Computed values

La-substituted wurtzite Al0.75Sc0.25N (16.7% cation-site substitution), (0001) growth plane, +1% biaxial strain, disorder represented by a single quasi-random Al28Sc12La8N48 supercell
functional: HSE06 on r2SCAN+rVV10 geometries
remark: this method missed its lab check
computed E_g (counting any defect levels): 3.3 eV

α-cristobalite SiO2(101) with 4.9 single silanols per nm², Hf atom (in C6H19HfInN3O2; bonded to O and 3 N) of the adsorbed product of the step In-O-H* + Hf(NMe2)4 → In-O-Hf(NMe2)3* + HNMe2 (earlier: InMe3 binds at O-H and loses Me as CH4, then H2O replaces the grafted group's Me with OH, releasing CH4 (twice)), coverage 0.61 per nm²
functional: r2SCAN+rVV10
remark: the product may have lower forms
Hf-O bond distance: 1.93 angstrom
Hf-N bond length (min): 2.00 angstrom
maximum Hf–N bond length: 2.16 angstrom
height above the topmost non-hydrogen atom of the adsorbate-free surface: 2.6 angstrom

dissociation of Ta(CH3CH(CH2)CH3)I4* into Ta(CH3C(CH2)CH3)I4* and H* on Al-terminated Al3Ta(110)
functional: harmonic transition-state theory on r2SCAN+rVV10//rev-vdW-DF2
remark: the same calculation in rev-vdW-DF2 missed its lab check on barriers
decadic logarithm of the forward rate coefficient in s⁻¹ at 200 °C: 1.9
decadic logarithm of the forward rate coefficient in s⁻¹ at 300 °C: 3.9
decadic logarithm of the forward rate coefficient in s⁻¹ at 400 °C: 5.3
log10 of the site-normalized backward rate constant in s⁻¹ at unit coverages, 300 °C: 8.3

Si(100)-(2×1):H with one H on each dimer atom, etch step (*Ge)(*Si)(*SiH)SiH + HCl(g) → (*Ge)(*SiH)SiHCl + *SiH (HCl breaking the Si-Si back bond; Ge in place of one of the site's Si neighbours), 1.18 nm² supercell
functional: transition-state theory on r2SCAN+rVV10
remark: this method missed its lab check on barriers; a higher saddle may lie on the way; other bonds change too
log10(rate/s⁻¹) per free site, from the gas at 1 Torr and 25 °C: -19.3
log10(rate/s⁻¹) per free site, from the gas at 1 Torr and 250 °C: -9.6
log10(rate/s⁻¹) per free site, from the gas at 1 Torr and 600 °C: -4.3
log10 of the first-order rate constant in s⁻¹ for reaction of the adsorbed reactant at 25 °C: -12.6
log10 of the first-order rate constant in s⁻¹ for reaction of the adsorbed reactant at 250 °C: -2.0

MoCl5 on NH-precovered Mo(110) (10.7 NH/nm²), supercell area of 1.12 nm²
functional: rev-vdW-DF2
remark: this method missed its lab check on clean surfaces; the layer rearranges into a higher form than its reference, and a lower one may exist; an adsorbed state may be short-lived; it may split as it lands
adsorption energy difference from the bare surface (positive if weaker): 3.31 eV

clean RuAl(110), Cl atom (bonded to Si; one of 2 alike) of intact adsorbed Si2Cl6, adsorbate coverage of 1.00 per nm²
functional: RPBE ΔSCF on r2SCAN+rVV10 geometries
remark: not checked against measurements; at best metastable, as a reacted form is lower; a charge-transfer final state, so the main line may lie higher
chemical shift of the chlorine 2p3/2 binding energy relative to chlorine bonded to silicon in Si2Cl6 vapour, corrected by adding the work function of the adsorbate-free surface: -1.33 eV

(0001)-oriented α-Al2O3 with its surface hydroxylated to 15.3 bridging OH per nm², Br atom (bonded to Sn; accepting an H bond from O; one of 4 alike) of intact adsorbed SnBr4, adsorbate coverage of 0.73 per nm²
functional: r2SCAN ΔSCF on r2SCAN+rVV10 geometries
remark: not checked against measurements; a bond of the surface opens
initial-state term of ΔE_B(Br 3d5/2) relative to Br attached to Sn in SnBr4 gas: -1.68 eV

aluminum and phosphorus co-doped Hf0.5Zr0.5O2, monoclinic P21/c polymorph, 9.38% and 9.38% of cation sites respectively, fully relaxed, single Hf13Zr13Al3P3O64 SQS
functional: DFT-PBEsol
remark: not checked against measurements
min(a_pc, b_pc, c_pc): 5.052 angstrom
intermediate pseudocubic lattice parameter: 5.143 angstrom
longest pseudocubic axis: 5.325 angstrom

gaseous YF, name: yttrium monofluoride
functional: r2SCAN-D4//ωB97X-D3(BJ)
remark: not checked against measurements; more diffuse functions might bind the anion more
electron affinity E(optimized neutral) − E(optimized anion): 0.71 eV
anion vertical electron detachment energy (VEDE): 0.75 eV

CCHCH2CHCCH2CH2CHO(ads) on Ru(0001)
functional: rev-vdW-DF2
remark: this method missed its lab check
formation energy E_f with respect to gaseous CH4, H2O and H2: 6.47 eV

bixbyite indium sesquioxide, F(O)–C(O) complex, charge -1, atom: F with 4 In at 2.20 to 2.66 Å and 2 O at 2.62 to 2.73 Å, part of the defect
functional: PBEsol ΔSCF on r2SCAN geometries
remark: such values missed their lab check, which had only other elements
F 1s core-level shift with respect to F_O in the +1 charge state: -1.12 eV

monoclinic ZrO2 in P21/c, Ag on Zr's site, in its lowest form at each charge
functional: DFT (r2SCAN)
remark: not checked against measurements
relaxation volume at charge -1, Fermi level at the top of the valence band: 2.1 Å^3
defect relaxation volume in charge state -1 at E_F = E_CBM: 2.0 Å^3
dE_f/dε_∥ ((001) biaxial strain, tension positive, charge state -1, E_F = E_VBM): -129 meV/%
linear coefficient of E_f(ε) for uniaxial stress in the [100] direction, ε > 0 in tension, charge state -1, ε_F at the VBM: -13 meV/%

amorphous In-Ga-Zn-O (In:Ga:Zn = 2:2:1), O atom (bonded to 1 Ga and 2 Zn; 2.78 Å from the defect) at interstitial H (charge +1; as a hydroxyl; nearest metals Zn at 2.4 Å, In at 2.6 Å, In at 2.7 Å, Zn at 2.8 Å and Ga at 2.9 Å)
functional: DFT (r2SCAN)
remark: such values missed their lab check; a learned potential made the glass; the sign means little, as η is near 1
¹⁷O quadrupolar coupling constant C_Q: 4.28 MHz
η_Q: 0.95

titanium mononitride in #225, constant hydrostatic P = 8 GPa, tension ∥ [100], other σ_ij relaxed, σ and ε referenced to the state under P alone
functional: DFT-PBEsol
remark: not checked against measurements; in r2SCAN an instability sets in before the peak
ideal tensile strength σ_ideal at the first Cauchy stress maximum: 42.1 GPa
ε_eng at peak tensile stress: 15 %

amorphous In-Ga-Zn-O (In:Ga:Zn = 1:3:6), O atom (bonded to 1 In, 1 Ga and 2 Zn; 3.28 Å from the defect) at an O vacancy (charge +2; the missing O was bonded to 1 In and 3 Zn; nearest metals Zn at 2.2 Å, In at 2.4 Å, Zn at 2.8 Å, Ga at 3.0 Å and Zn at 3.0 Å)
functional: HSE06 on r2SCAN geometries
remark: such values missed their lab check; a learned potential made the glass
¹⁷O quadrupolar coupling constant C_Q: 1.73 MHz

fluorine-modified amorphous InGaZnO4 (bare starting surface, 7.7 substitutions/nm², each replacing one O with 2 F), 1.16 nm² supercell
functional: r2SCAN+rVV10
remark: a rebuilt layer, which a real surface needn't reach; one patch of a glass that a learned potential made
⟨q_Bader⟩ before modification, surface In sites taking up 1 added F: 1.92 e
mean QTAIM (Bader) atomic charge of surface In in the modified surface, 1 added F attached: 1.98 e
mean d(In–O) of intact back bonds, pre-modification, surface In receiving 1 added F: 2.123 angstrom
mean d(In–O) of intact back bonds, post-modification, surface In with 1 added F: 2.090 angstrom

hydroxylated (0001) surface of wurtzite ZnO with 5.6 bridging OH groups per nm², surface Zn atom (bonded to 4 O; 1.2 Å below the adsorbate-free surface's top heavy atom; one of 3 alike) beside the adsorbed product of the step O-H* + GaEt3 → O-GaEt2* + C2H6, adsorbate coverage of 0.92 per nm²
functional: r2SCAN on r2SCAN+rVV10 geometries
remark: the slab has an unscreened polarization field; the product may have lower forms
Bader atomic charge q(Zn) in the electronic ground state: 1.29 e
QTAIM charge of Zn in the presence of the core hole, including the hole's charge: 1.85 e
initial-state Zn 2p3/2 CLS range over like atoms (max − min): 0.33 eV

gaseous ZrCpBr3, name: tribromo(cyclopentadienyl)zirconium
functional: PBE0-D3(BJ)//ωB97X-D3(BJ)
remark: not checked against measurements
vertical IE: 9.24 eV
adiabatic ionization potential: 9.02 eV
vertical electron affinity (VEA): 0.90 eV
electron affinity E(optimized neutral) − E(optimized anion): 1.35 eV
anion vertical electron detachment energy (VEDE): 1.62 eV

rutile TiO2 supercell (8 formula units) containing 1 oxygen vacancy and 2 Sc substituting for Ti, lowest arrangement found, (110) film clamped to the lattice of RuO2, space group Imm2, the ideal rutile cell's axes a ≤ b, single domain at 0 K and fixed strain
functional: r2SCAN+rVV10 with PBEsol's Born charges and ε∞
remark: this method missed its lab check; for one orientation of the dopants; undoped rutile TiO2 comes out much too soft
minimum principal static relative permittivity: 17.9
intermediate principal static dielectric constant: 35.1
largest eigenvalue of the static dielectric tensor: 43.1

pristine monoclinic HfO2(001), C atom (in C2H5O; bonded to 2 H, O and C) of reacted EtOH (split into C2H5O (on Hf) and H (on O)), adsorbate coverage of 0.95 per nm²
functional: r2SCAN+rVV10
remark: the surface is metastable, as it has a lower form; other products may be lower
C-H bond distance: 1.09 angstrom
C-O bond distance: 1.44 angstrom
bonded C–C distance: 1.51 angstrom
height above the topmost non-hydrogen atom of the adsorbate-free surface: 1.5 angstrom

the gas-phase dissociative electron attachment e⁻ + WO(NH2) → WO + NH2⁻
functional: B2GP-PLYP-D3(BJ)//ωB97X-D3(BJ)
remark: not checked against measurements; a ground state's spin is unsure
thermochemical threshold E_th(0 K): 3.23 eV

the gas-phase reaction cyclo[C(CH2CH3)(SiH3)CHCHCHCH] → cyclo[C(SiH3)CHCHCHCH] + C2H5
functional: r2SCAN+rVV10//PBE0-D3(BJ)
enthalpy change for the reaction at 298 K: 264.9 kJ/mol

second intermediate formed during Si–N scission of the Si3N4 model cluster SiF3-NHSi(OH)3 by OH⁻ in water, 3 further explicit waters, etchant at 1 mol/L, associative path; at this point: adduct
functional: B3LYP-D4/C-PCM
Si-N bond distance (bond to the leaving group): 1.786 angstrom

slab model of the monoclinic Hf0.5Zr0.5O2 (100) surface (P21/c, free-standing, 6 cation layers), alternating Hf/Zr planes, under -3% in-plane biaxial strain, no adsorbates
functional: one-shot HSE06 on r2SCAN+rVV10 orbitals and geometries
remark: not checked against measurements; the k-mesh can miss a band edge
two-surface average ionization energy (IE): 8.30 eV
mean of the top- and bottom-surface EAs: 2.80 eV
computed E_g (counting any surface states): 5.5 eV